Calculated properties

formula	system	functional	remark	Fermi-referenced Rh 3d5/2 XPS binding energy calibrated to a single measured peak [eV]	ΔBE(Rh 3d5/2) vs. the substrate peak [eV]	initial-state part of BE(Rh 3d5/2) − BE(substrate Rh 3d5/2) [eV]	screening component of the substrate-referenced rhodium 3d5/2 binding-energy shift [eV]
pristine Rh(111)	surface Rh atom (bonded to 9 Rh, and to S of the adsorbate; 0.1 Å above the adsorbate-free surface's top heavy atom; one of 2 alike) beside intact adsorbed SF4, adsorbed at a surface density of 1.01 × 10¹⁴ per cm²	r²SCAN ΔSCF on r²SCAN+rVV10 geometries	its lab check passed, but had no case like this	306.95	-0.27	-0.48	0.21